DFT-r2SCAN run on MnCa4O5 in C2/m, no. 12 finished: modulus of rigidity (G) = 74 GPa, Young's modulus of elasticity = 186 GPa
DFT-r2SCAN run on alpha-Mo3Gd2O12 finished: modulus of rigidity (G) = 29 GPa, Young's modulus of elasticity = 78 GPa
r2SCAN+rVV10 run on AlInZn3Se6 in R3, no. 146 finished: modulus of rigidity (G) = 24 GPa, Young's modulus of elasticity = 62 GPa
DFT-r2SCAN run on Ru6Zr5Mg in Immm, no. 71 finished: modulus of rigidity (G) = 87 GPa, Young's modulus of elasticity = 227 GPa
DFT-r2SCAN run on La4RhO7 in C2/m finished: modulus of rigidity (G) = 53 GPa, Young's modulus of elasticity = 139 GPa
DFT (LDA) run on BiIn2Ba in Cmcm, no. 63 finished: modulus of rigidity (G) = 17 GPa, Young's modulus of elasticity = 45 GPa
DFT-r2SCAN run on BaZn2B2O6 in P212121, no. 19 finished: modulus of rigidity (G) = 25 GPa, Young's modulus of elasticity = 67 GPa
DFT-r2SCAN run on Bi2GaBa in I4/mmm, no. 139 finished: modulus of rigidity (G) = 10 GPa, Young's modulus of elasticity = 27 GPa
r2SCAN+rVV10 run on Ga2Te5 in C2/m, no. 12 finished: modulus of rigidity (G) = 14 GPa, Young's modulus of elasticity = 35 GPa
DFT-r2SCAN run on Tl2TeS3 in Pnma finished: modulus of rigidity (G) = 7 GPa, Young's modulus of elasticity = 19 GPa
r2SCAN+D4 run on ScSe5 in Cmcm, no. 63 finished: modulus of rigidity (G) = 8 GPa, Young's modulus of elasticity = 22 GPa
DFT-r2SCAN run on quaternary Heusler AlCoFeV in F-43m, no. 216 finished: modulus of rigidity (G) = 125 GPa, Young's modulus of elasticity = 304 GPa
r2SCAN+U run on Fe2O5P in C2/c, no. 15 finished: modulus of rigidity (G) = 69 GPa, Young's modulus of elasticity = 183 GPa
DFT-r2SCAN run on UCa2O5 in P21/c, no. 14 finished: modulus of rigidity (G) = 36 GPa, Young's modulus of elasticity = 97 GPa
r2SCAN+U run on Mo2MgO7 in P2/c, no. 13 finished: modulus of rigidity (G) = 19 GPa, Young's modulus of elasticity = 49 GPa
r2SCAN+rVV10 run on SnSe2 in P21/c, no. 14 finished: modulus of rigidity (G) = 7 GPa, Young's modulus of elasticity = 17 GPa
DFT-r2SCAN run on PaLaS4 in R-3m, no. 166 finished: modulus of rigidity (G) = 30 GPa, Young's modulus of elasticity = 81 GPa
DFT-r2SCAN run on Pt4CaSi2 in P42/mnm, no. 136 finished: modulus of rigidity (G) = 57 GPa, Young's modulus of elasticity = 154 GPa
DFT-r2SCAN run on BiLuO2 in R-3m, no. 166 finished: modulus of rigidity (G) = 46 GPa, Young's modulus of elasticity = 122 GPa
DFT-r2SCAN run on ordered GeTe0.5Se0.5 in R-3m, no. 166 finished: modulus of rigidity (G) = 47 GPa, Young's modulus of elasticity = 110 GPa
DFT-r2SCAN run on Cd4Pt4K3 in I-43m, no. 217 finished: modulus of rigidity (G) = 22 GPa, Young's modulus of elasticity = 58 GPa
DFT-r2SCAN run on Ni2CuB in C2/m finished: modulus of rigidity (G) = 72 GPa, Young's modulus of elasticity = 194 GPa
DFT-r2SCAN run on Zr3Hf6N in Cmc21, no. 36 finished: modulus of rigidity (G) = 67 GPa, Young's modulus of elasticity = 169 GPa
DFT-r2SCAN run on Ga2Ti5C3 in R-3m, no. 166 finished: modulus of rigidity (G) = 129 GPa, Young's modulus of elasticity = 306 GPa
r2SCAN+rVV10 run on SnCa3Te4 in P4/mmm, no. 123 finished: modulus of rigidity (G) = 27 GPa, Young's modulus of elasticity = 67 GPa
r2SCAN+rVV10 run on In3Sc10Te3 in P-62m, no. 189 finished: modulus of rigidity (G) = 49 GPa, Young's modulus of elasticity = 120 GPa
r2SCAN+rVV10 run on ZrMoN2 in Pnma finished: modulus of rigidity (G) = 165 GPa, Young's modulus of elasticity = 418 GPa
DFT-r2SCAN run on Ru2Ba3O7 in I4/mmm, no. 139 finished: modulus of rigidity (G) = 68 GPa, Young's modulus of elasticity = 175 GPa
DFT-r2SCAN run on Ru2HoSiC in Cmcm, no. 63 finished: modulus of rigidity (G) = 84 GPa, Young's modulus of elasticity = 220 GPa
DFT-r2SCAN run on In3Sc5Li in P63/mcm, no. 193 finished: modulus of rigidity (G) = 42 GPa, Young's modulus of elasticity = 105 GPa
DFT-r2SCAN run on Ca3Cu6Zn2 in Im-3m finished: modulus of rigidity (G) = 28 GPa, Young's modulus of elasticity = 75 GPa
DFT-r2SCAN run on Rh4Si3As in Pm finished: modulus of rigidity (G) = 98 GPa, Young's modulus of elasticity = 251 GPa